| formula | space group | case | method | result |
|---|---|---|---|---|
| BaMgB2O5 | C2 | -0.5% biaxial strain in the (100) plane | r²SCAN | average volume per atom 13.0 Å3/atom |
| MgAl2F8 | C2/m | - | rVV10 | highest Γ-point phonon frequency of the simulation cell 816.2 cm-1 |